First-principles data

Rh3CaB2 (space group P6/mmm) was studied in r2SCAN, where its formation energy equals -0.7 eV per atom.

KRb2SbBr6 (space group Fm-3m) was studied in r2SCAN, where its formation energy equals -1.4 eV per atom.

NiBi2O6 (space group P-31m) was studied in r2SCAN+U, where its formation energy equals -0.9 eV per atom.

Tl3S2 (space group P21/m) was studied in r2SCAN+rVV10, where its formation energy equals -0.3 eV per atom.

Ti2Pb3O7 (space group I4/mmm) was studied in r2SCAN+rVV10, where its formation energy equals -2.3 eV per atom.

Within r2SCAN, SnAlNi6 (space group P4/mmm) is found to have a formation energy of -0.3 eV per atom.

UNiBa2O6 (space group Fm-3m) was studied in r2SCAN+U, where its formation energy equals -3.0 eV per atom.

Within r2SCAN, Zn4NiZr (space group Cmcm) is found to have a formation energy of -0.2 eV per atom.

CoNb2 (space group I4/mcm) was studied in r2SCAN, where its formation energy equals -0.1 eV per atom.

Within r2SCAN, CoRu7 (space group P-6m2) (no spin) is found to have a formation energy of 0.1 eV per atom.

VZn2O4 (space group Imma) was studied in r2SCAN, where its formation energy equals -2.0 eV per atom.

Co2TaB (space group P21/c) was studied in r2SCAN, where its formation energy equals -0.4 eV per atom.

Measurements on Pd3Si (Pnma) find a formation enthalpy of -252.3 kJ/mol. cementite-type Pd3Si was studied in r2SCAN, where its formation energy equals -0.6 eV per atom.

thortveitite-type Mg2As2O7 (space group C2/m) was studied in r2SCAN, where its formation energy equals -2.0 eV per atom.

Within r2SCAN, KB6 (space group Pm-3m) is found to have a formation energy of -0.1 eV per atom.

ScBaO3 (space group Pm-3m) was studied in r2SCAN, where its formation energy equals -3.0 eV per atom.

CdMg4O5 (space group C2/m) was studied in r2SCAN, where its formation energy equals -2.6 eV per atom.

ThB2C (space group R-3m) was studied in r2SCAN, where its formation energy equals -0.6 eV per atom.

CrScTeO6 (space group P-31c) was studied in HSE06, where its formation energy equals -2.2 eV per atom.

Zn3Ni2Ca (space group P6/mmm) was studied in r2SCAN, where its formation energy equals -0.3 eV per atom.

Within r2SCAN+rVV10, NbCuTe2 (space group P21/m) is found to have a formation energy of -0.4 eV per atom.

Sc2Ni3Ge4 (space group Cmce) was studied in r2SCAN, where its formation energy equals -0.6 eV per atom.

Within r2SCAN, NbZrLi4Te2O12 (space group P1) is found to have a formation energy of -2.2 eV per atom.

Within r2SCAN, GaAl2As3 (space group Cc) is found to have a formation energy of -0.6 eV per atom.